Simulation summary

[r²SCAN + T-matrix and Boltzmann transport] cubic C [Fd-3m], substitutional Cr impurity (CrC), defect charge +1, spin moment 1 μB, 1×10²⁰ defects per cm³, phonon-electron scattering not included (remark: this method missed its lab check on dopants that give free carriers; leaves out scattering by the defect's spin or reorientation; rough, as its electronic state depends on the k-points; sensitive to a small gap between the defect's levels): lattice thermal conductivity κL at 300 K in the mass-only approximation for defect scattering = 698 W/m-K, lattice thermal conductivity κL at 300 K including only the force-constant perturbation of the defect = 542 W/m-K
[DD-PBE0 on HSE06 geometries] hexagonal La2O3, substitutional Cr on the La site (CrLa), defect charge +1, total spin 1, approximate point group C3v: summed spin population Σρ(Cr) = 1.88 electrons, summed spin population Σρ(La) = 0.01 electrons, summed spin population Σρ(O) = 0.10 electrons
[r²SCAN ΔSCF on HSE06 geometries] amorphous Al2O3 on amorphous InGa3Zn2O8, added N atom (bonded to 1 H at 1.02 Å, 1 Ga at 1.88 Å, 1 Zn at 1.96 Å and 1 Al at 2.01 Å; 0.5 Å into the amorphous InGa3Zn2O8 from the interface) at N on O's site with added H (charge 0; 1.0 Å into the amorphous InGa3Zn2O8 from the interface) in a stack (remark: atoms' shifts narrowly missed their lab check; one small model of the interface): N 1s core-electron binding energy (CEBE) relative to Ev of amorphous InGa3Zn2O8, after one-point calibration to experiment = 395.58 eV
[HSE06 on r²SCAN geometries] amorphous indium gallium zinc oxide with an atomic ratio of In:Ga:Zn = 2:1:3, In atom (bonded to 5 O at 2.10 to 2.54 Å), defect-free, melt-quenched sample 4 (remark: such values missed their lab check, which had only other elements; a learned potential made the glass): ¹¹⁵In quadrupolar coupling constant C_Q = -89 MHz
[r²SCAN+rVV10//rev-vdW-DF2] reaction SiHC(CH3)(NCH3)2* → Me-amd* + SiH* on Ni(111), Me-amd: N,N'-dimethylacetamidinate (remark: the same calculation in rev-vdW-DF2 missed its lab check): energy barrier for the surface reaction from the adsorbed initial state = 0.04 eV
[PBEsol on r²SCAN geometries] Re substituting for Zr in amorphous ZrB2, site average (remark: not checked against measurements; a learned potential made the glass; sites were chosen for an easy hop of the host's atom): solute–vacancy binding energy for an adjacent Zr vacancy (positive = attraction) = 0.15 eV
[DFT-r2SCAN] a-In-Ga-O (cation ratio In:Ga = 1:2), O atom (bonded to 2 In and 1 Ga; 2.47 Å from the defect) at an O vacancy (charge +2; the missing O was bonded to 2 In and 1 Ga; nearest metals In at 2.2 Å, In at 2.3 Å, Ga at 2.8 Å, Ga at 3.3 Å and Ga at 3.5 Å) (remark: such values missed their lab check; a learned potential made the glass; includes a lasting rearrangement of the glass): ¹⁷O quadrupolar coupling constant C_Q = 6.63 MHz, quadrupolar asymmetry = 0.46
[harmonic transition-state theory on RPBE//rev-vdW-DF2] reaction MoO(acac)2(OH)* → MoO2(acac)2* + H* on Mo(111), acac: acetylacetonate (remark: close to its periodic image, so may depend on the cell's size; the barrier may be far too high, as the path may not begin at the reactant's lowest pose): log10 of the rate constant of the forward reaction in s⁻¹ at 200 °C = 1.0, log10 of the rate constant of the forward reaction in s⁻¹ at 300 °C = 3.2, log10 of the rate constant of the forward reaction in s⁻¹ at 400 °C = 4.7
[HSE06 on r²SCAN+rVV10 geometries] free-standing (100) slab of antipolar orthorhombic (Pbca) Hf0.5Zr0.5O2 with 6 cation layers, indexed with a = 10.0 Å, b = 5.2 Å, c = 5.1 Å, Hf and Zr on alternating planes, each surface with 2 added O in peroxide form per 27 Å² (remark: not checked against measurements; the k-mesh can miss a band edge): mean IE of the two faces = 8.82 eV, electron affinity E_vac − EC (avg. of both sides) = 4.63 eV, calculated energy gap (counting any surface states) = 4.2 eV
[DFT-r2SCAN] 4H-SiC, H-O pair (H_i–O_i), spin magnetic moments of 1 and 0 μB in charge states 0 and -1, respectively, metastable in charge state -1 (remark: one charge is never the lowest (negative U); one charge would lose its carrier to a band; such barriers missed their lab check, and real ones can be far lower): classical thermal barrier for electron capture from the 1D configuration-coordinate model, starting charge state 0 = 0.22 eV
[r²SCAN ΔSCF on r²SCAN+rVV10 geometries] Co(0001) (clean surface), surface Co atom (bonded to H and 9 Co, and to P of the adsorbate; 0.1 Å above the adsorbate-free surface's top heavy atom) beside intact adsorbed PH3, θ = 1.19 nm⁻² (remark: its lab check passed, but had no case like this; its calibration, in a metal, may not carry over; at best metastable, as a reacted form is lower; about the mean of a spin-split line): Co 2p3/2 binding energy (referenced to the Fermi level, calibrated to one measured line) = 778.43 eV
[LAK on r²SCAN geometries] amorphous indium gallium zinc oxide with an atomic ratio of In:Ga:Zn = 2:3:1, Ga atom (bonded to 4 O; 3.56 Å from the defect) at an O vacancy holding one H (charge +1; as H on metal; the missing O was bonded to 3 In; nearest metals In at 2.0 Å, In at 2.1 Å, In at 2.4 Å, Ga at 3.1 Å and Zn at 3.3 Å) (remark: such values missed their lab check; a learned potential made the glass): ⁷¹Ga quadrupole coupling constant (C_Q) = -17.3 MHz
[PBE0-D3(BJ)/SMD//B3LYP-D4] Si–Si scission by aqueous NH4⁺/HF2⁻ in SiH2(OH)-SiH3 (Si cluster model), explicit solvation by 3 extra waters, 1 molar etchant in preassociated form, associative channel (remark: this method missed its lab check; the change with temperature is unreliable; rough, as its top isn't a saddle): log10 k (Eyring, per bond, k in s⁻¹, 80 °C, 1 M preassociated etchant) = -0.1
[HSE06 on r²SCAN geometries] a-In-Zn-O (cation ratio In:Zn = 5:1), In atom (bonded to 6 O at 2.03 to 2.52 Å), defect-free, melt-quenched sample 6 (remark: such values missed their lab check, which had only other elements; a learned potential made the glass): ¹¹⁵In quadrupolar coupling constant C_Q = -184 MHz
[rev-vdW-DF2] extra Ti atom at an interstitial site inside free-standing monolayer TiS3 (remark: depends on the cell's size; a carrier spreads over the cell; the same atoms are lower as another defect; such values missed their lab check): (2+/+) double donor level above the valence band = -0.51 eV, (2+/+) double donor level below the conduction band = 0.81 eV, vacuum-referenced (+2/+1) charge transition level = -6.09 eV
[r²SCAN molecular dynamics] Cl/Al(100) at a coverage of 6.3 atoms/nm², recoil ejection of AlCl2 from the surface, single trajectory, 2.807 eV kick to the whole AlCl2 group along the outward normal (2 Al-Cl surface bonds, Al 1.81 Å below the topmost atom), 1.27 nm² cell at 0 K, fragment taken as the kicked atoms with the ligands they carried, less any lost on the way: maximum backward pull on the departing fragment = 2.42 eV/Å, Δz at F_max for the departing fragment = 0.88 angstrom
[r²SCAN ΔSCF on r²SCAN+rVV10 geometries] Si(100)-(2×1), with one OH and one H on each dimer, and every OH on the same side of the row, Nb atom (bonded to 5 Cl, and to O of the surface) of intact adsorbed NbCl5, coverage 0.85 per nm² (remark: not checked against measurements; the surface is metastable, as it has a lower form; less sure, as electrons probably drifted into a level that the hole pulls down; less sure for a transition metal in a compound): XPS chemical shift of Nb 3d5/2 vs. Nb bonded to 5 Cl in NbCl5(g) = -3.41 eV, screening contribution to the Nb 3d5/2 binding energy shift with respect to Nb bound to 5 Cl atoms in gaseous NbCl5 = -2.79 eV
[rev-vdW-DF2] cyclo[CCHCHCHCHCH] adsorbed on Si-terminated Mo3Si(110) precovered with 17.7 Si per nm², 1.35 nm² cell (remark: this method missed its lab check on clean surfaces; the surface itself rearranges; the search may have missed a lower arrangement of the layer): formation energy w.r.t. CH4(g) + H2(g) = 5.99 eV, change in adsorption energy relative to the clean surface (positive = weaker binding) = -0.13 eV
[RPBE on r²SCAN geometries] cubic RuTi [Pm-3m], Li diffusion via vacancies, substitutional on the Ti site, paired with V_Ti (remark: not checked against measurements; an upper bound; activation energies built on it missed their lab check): activation energy for migration in three dimensions = 2.46 eV, highest saddle-point energy for solute jumps, relative to the most stable solute–vacancy pair = 1.40 eV
[DD-PBE0 on HSE06 geometries] wurtzite AlN [P63mc], Ga on Al's site next to Li on Al's site, charge 0, spin 1, about Cs symmetry, nucleus: Al with 4 N at 1.86 to 1.89 Å, 1.89 Å from the atom with the most spin, mean of 2 alike: site spin magnetisation (Voronoi-cell integration) = -0.002 electrons
[DFT-HSE06] interstitial Si near the interface of HfO2/SiO2 on Si(001), 2.6 Å into the amorphous SiO2 from interface 1, the upper (001) face of Si against SiO2, bonded to 2 O at charge +2, bonded to 1 O + 2 Si at charge -2 (remark: one site in one model; one charge is only metastable; includes a wider rearrangement of the stack; the defect moves or rebonds away from this site; its depth differs with its charge; this method missed its lab check; includes rebonding): mass-weighted displacement ΔQ between charge states +2 and 0 = 22.0 amu^½ Å
[DFT-r2SCAN] β-Si3N4, P-P pair (PSi–PSi), total magnetic moment 0 μB for q = 0 and 1 μB for q = -1 (remark: it has rearranged away from the named sites; one charge is never the lowest (negative U); from an extrapolated curve; such values missed their lab check): structural relaxation energy of the q = -1 state from the atomic positions of the q = 0 state = 1.53 eV, Huang-Rhys parameter for charge state -1, from the relaxed geometry of charge state 0 = 37
[RPBE//r²SCAN+rVV10] Ge(100)-2×1 covered by OH and H (one each per dimer), same-side OH arrangement along the dimer row, reaction O-H* + Zr(NMe2)4 → O-Zr(NMe2)3* + HNMe2 (first ligand exchange), A = 1.28 nm² per surface cell (remark: r2SCAN+rVV10 missed its lab check on barriers; no saddle was found; the barrier from the intact adsorbed state is unknown): energetic span of the reaction path, desorption included (largest rise from any state to a later one) = 0.00 eV
[DFT-r2SCAN] amorphous indium gallium zinc oxide with an atomic ratio of In:Ga:Zn = 1:2:1, O atom (bonded to 1 In and 3 Zn; 3.35 Å from the defect) at interstitial H (charge -1; as a hydroxyl; nearest metals Zn at 2.3 Å, Ga at 2.6 Å, In at 2.7 Å, In at 2.7 Å and In at 2.8 Å) (remark: not checked against measurements; a learned potential made the glass; metals trap two of the electrons, and in HSE06 such forms are almost never as stable as charge +1; includes a lasting rearrangement of the glass; without the cell's charged background, about 0.2 eV higher per unit of positive charge; with the core hole its sign may differ): ΔEB(O 1s, initial state) with respect to the pristine-film O average = 0.53 eV, ΔEB(O 1s, initial state) with respect to the same site in the defect-free cell = 0.17 eV
[rev-vdW-DF2] unmodified platinum (111), ordered monolayer of the phosphonic acid C6H7O3P (R-PO(OH)2 → RPO3* + H2, R = phenyl), packing density 5 molecules/nm², 2 per supercell (remark: this kind of calculation missed its lab check; such tilts were far too large): average inclination of the tails to the substrate normal = 1 degrees
[HSE06 on r²SCAN geometries] Zn2SnO4 (P4122), with 12.5% of Sn replaced by W (1.5 × 10^21 cm^-3), neutral dopants in a periodic supercell, undoped r2SCAN lattice parameters, without SOC (remark: not checked against measurements): calculated mean energy of the majority-spin W d level in the gap relative to the VBM = 2.98 eV, calculated bottom of the majority-spin W d level in the gap, above the valence band edge = 2.86 eV, calculated upper edge of the majority-spin tungsten d level in the band gap above the valence-band maximum = 3.10 eV, occupation of the W d level in the gap, majority spin = 100 %, percentage of the majority-spin W d level in the gap residing on W = 74 %
[r²SCAN+rVV10] F-terminated Si0.5Ge0.5(100)-(2×1) surface with one F per dimer atom, etch step (*Ge)(*GeF)(*Si)SiF + F(g) → (*GeF)(*Si)SiF2 + *Ge• (F• breaking the Si-Ge back bond, from the Si side), starting geometry around one Si atom: bonds of 1.59 Å (Si-F), 2.36 Å (Si-Si), 2.39 and 2.47 Å (Si-Ge), in a cell of 1.22 nm² (remark: this method missed its lab check on barriers; no saddle was found; one random arrangement of the alloy; semilocal DFT tends to lower or remove radicals' barriers): barrier height measured from the initial state of the reaction path = 0.00 eV
[HSE06 on r²SCAN geometries] amorphous Ga2O3, O atom (bonded to 3 Ga at 1.85 to 2.00 Å) (the lower in coupling of 2 such), defect-free, quenched sample 5 (remark: such values missed their lab check; a learned potential made the glass): ¹⁷O quadrupolar coupling constant C_Q = 5.28 MHz
[r²SCAN+rVV10] Y/V co-substituted Hf0.5Zr0.5O2 (monoclinic, P21/c) with cation fractions of 9.38% and 9.38%, respectively, fully relaxed Hf13Zr13Y3V3O64 supercell, one special quasi-random structure (remark: not checked against measurements; the polar phase is strongly distorted): energy relative to the polar orthorhombic Pca2_1 phase = -8.2 meV per formula unit
[DFT-r2SCAN] La diffusion along the Σ5(210)[001] STGB in fcc Rh (remark: this method missed its lab check): migration barrier of the La_Rh–V_Rh complex in the [001] direction = 3.36 eV, migration barrier of the La_Rh–V_Rh complex in the [1-20] direction = 4.02 eV
[r²SCAN+rVV10] Ir(111) (clean), band of the rock of CH3 bonded to Al (mixed with the Al-C stretch of CH3 bonded to Al; 2 modes per cell) at the reacting site before the step Cl* + AlMe2* → AlMe2Cl (earlier: AlMe2Cl monomer dissociates at its bond to Cl), in-plane cell area of 1.0 nm² (remark: such values missed their lab check in r2SCAN+rVV10): mean harmonic wavenumber weighted by IR intensity = 657 cm⁻¹, ω_harm (D in place of H) = 504 cm⁻¹
[DFT-r2SCAN] tetragonal HfSiO4 [I41/amd], substitutional vanadium on the Hf site, total magnetic moment 0 μB for q = +1 and 1 μB for q = 0 (remark: such values missed their lab check): emission FWHM at 0 K for electron capture in charge state +1 = 0.52 eV